Simulation summary

ScZr$_9$In$_2$ in P4/mmm, Zr$_{In}^{×}$ center, 24-atom supercell, referenced to the pure elements; hybrid DFT (HSE06) (remark: doubtful: it includes the strain energy of another functional's geometry); ΔE$_f$ 1.7 eV
ScNiF5 in C2/c, neutral Ni-on-Sc antisite, 28-atom cell, from the pure elements; r²SCAN+rVV10 (remark: not the ground state); ΔE$_f$ 9.5 eV
Y$_{12}$Ni$_6$Sn in Im-3, Sn$_{Ni}^{×}$ center, 38-atom supercell, referenced to the pure elements; vdW-DF2 (remark: doubtful: it includes the strain energy of another functional's geometry); ΔE$_f$ 1.2 eV
YbRu2P2 in I4/mmm, neutral P vacancy, 25-atom cell, from the pure elements; DFT (r2SCAN) (remark: doubtful); ΔE$_f$ 4.3 eV